Computed values

Q: What does DFT-HSE06 give for Si on C's site next to a vacancy of C in C (Fd-3m) (charge -1, spin 1/2, about C2h symmetry, nucleus: C with 4 C at 1.54 to 1.56 Å, 2.49 Å from the atom with the most spin, mean of 4 alike)?
A: The A_iso(¹³C) is 6.23 MHz, the dipolar ¹³C hyperfine coupling constant T (A∥ = a_iso + 2T) is 1.58 MHz, the spin density integrated over the atom's Voronoi cell is 0.011 electrons, the spin-up minus spin-down s occupation in the atom's PAW sphere is 0.001 electrons and the p contribution to the site's PAW-sphere spin magnetisation is 0.008 electrons.

Q: What does DFT-HSE06 give for interstitial Pt in 4H-SiC (P63mc) (4H polytype, charge +1, spin 1/2, about C1 symmetry, nucleus: C with 4 Si at 1.88 to 1.90 Å, 2.99 Å from the atom with the most spin)?
A: The A_iso(¹³C) is 21.7 MHz, the dipolar ¹³C hyperfine coupling constant T (A∥ = a_iso + 2T) is 3.55 MHz, the spin density integrated over the atom's Voronoi cell is 0.034 electrons, the spin-up minus spin-down s occupation in the atom's PAW sphere is 0.004 electrons and the p contribution to the site's PAW-sphere spin magnetisation is 0.018 electrons.